First-principles data

Formula & Symmetry & Case & Functional & Result & lab value \\
\hline
NaCsB$_{2}$Se$_{6}$ & P1 & - & r2SCAN+rVV10 & density ρ 4.09 g/cc; energy relative to competing phases 24 meV/atom; cohesive energy of the solid 3.67 eV atom⁻¹ & - \\
YCCl & C2/m & - & r2SCAN+rVV10, for the best-conducting or the mean polarisation & lowest plasmon energy for the electric field along the most conductive direction or averaged over directions 2.63 eV & - \\
AgSnCl3 & R3c & - & r2SCAN+rVV10 & formation energy from the elements -0.96 eV atom⁻¹ & - \\
cesium germanium tribromide & Amm2 & start: r²SCAN & GW (G0W0@r2SCAN) & calculated bandgap 1.90 eV & - \\
Mg2Si & Fm-3m & - & hybrid DFT (HSE06) & formation energy from the elements -0.19 eV atom⁻¹ & formation enthalpy = -63.59 kJ/mol (cubic) \\
Mg$_{3}$SrO$_{4}$ & I-42m & - & hybrid DFT (HSE06) & calculated bandgap 4.59 eV & - \\
Ir$_{2}$Ac$_{2}$I & P6$_{3}$/mmc & - & r2SCAN+rVV10 & total magnetic moment per atom 0.00 Bohr magnetons per atom & - \\
In$_{2}$CaTe$_{4}$ & R-3m & - & r2SCAN+rVV10 & formation energy from the elements -0.81 eV atom⁻¹ & - \\
ZnNiCaSi & Cmcm & wavelength: 633, thickness: 10 & DFT (PBEsol) & minimum ħω_p over polarizations 5.18 eV; ω$_{p}$,mid/ω$_{p}$,max (principal values) 0.96; reflectance at 633 nm 64 %; plasmonic quality factor −ε$_{1}$/ε$_{2}$ at 633 nm 0.68; CIE 1976 lightness (L*) 82; a* -2 & - \\
molybdenum phosphide & I4$_{1}$md & - & DFT (r2SCAN) & total magnetic moment per atom 0.00 Bohr magnetons per atom & - \\
Cd$_{2}$Ba$_{2}$SbAs$_{2}$ & C2/m & - & r2SCAN+rVV10 & density ρ 6.04 g/cc; cohesive energy of the solid 3.22 eV atom⁻¹; DOS(E$_{F}$) 0.018 per eV per atom & - \\
Ba2MgCd2 & Immm & - & r2SCAN+rVV10 & formation energy from the elements -0.26 eV atom⁻¹ & - \\